When CrN₅Ti₃V [R3m] is calculated with TM (remark: doubtful: it includes the strain energy of another functional's geometry), the formation enthalpy is -1.43 eV/atom.

When BIn₄NP₄ [R3m] (with the lattice vectors of Ga₄BNP₄) is calculated with r²SCAN, the average nearest-neighbour interatomic distance is 2.124 Å and the average distance from the In site to its first coordination shell is 2.255 Å.

We ran BEEF-vdW on Br₅CrCs₂O [I4mm] (remark: doubtful) and found that its electron effective mass m* is 7.22 m_0.

When Mg₅Sc₃ [I4/mmm] is calculated with SOGGA11, the average DOS within approximately ±0.2 eV of the Fermi level is 0.947 states/eV per atom.

When CuNi₂ [Immm] is calculated with HSE06, the theoretical electronic band gap is 0.00 eV.

When As₇Lu₂SbSc₆ [Imm2] (uniaxial [010] strain of +2%) is calculated with SG4, the ΔE vs. the undeformed cell is 4.302 meV/atom and the σ (uniaxial, tension positive) is 3.430 GPa.

When NbRu4Al3 [Cmmm] is calculated with rMS-RPBEl (remark: doubtful: it includes the strain energy of another functional's geometry), the formation enthalpy is -0.71 eV/atom.

We ran GGA-PBEsol on MgCuInTe3 [Cm] and found that its theoretical electronic band gap is 0.46 eV.

When HfSnTaTe₆ [P3m1] is calculated with rev-vdW-DF2, the atomic volume is 29.7 A^3/atom.

We ran vdW-DF2 on C₃Mo₂NTi₂ [R3̄m] and found that its atomic volume is 10.7 A^3/atom.

When Co₃Ir [Pm3̄m] (with the lattice vectors of IrPd₃) is calculated with r²SCAN+SOC, the maximum local spin moment is 2.203 Bohr magnetons and the maximum absolute site-resolved orbital moment m_orb is 0.181 Bohr magnetons.

We ran PET-OMAD-S (machine-learned potential) on In₃SiSn₄ [Cmmm] (remark: doubtful) and found that its formation enthalpy is 0.08 eV/atom.

When AlAsInP [P3m1] (uniaxial [11̄00] strain of -3%) is calculated with r²SCAN+D3(BJ), the theoretical electronic band gap is 0.99 eV.

When ReNi2Pd2Cu3 [P4mm] is calculated with PET-OMat-S (machine-learned potential), the atomic volume is 12.8 A^3/atom.

We ran r²SCAN+D3(BJ) on CH3SiNO [Pnma] (-1% biaxial strain in the (001) plane) and found that its atomic volume is 12.0 A^3/atom.

When NpO₂F₂ (neptunyl fluoride) [R3̄m] (uniaxial [112̄0] strain of +1%) is calculated with rVV10+SOC, the maximum local spin moment is 0.847 Bohr magnetons and the maximum absolute site-resolved orbital moment m_orb is 0.574 Bohr magnetons.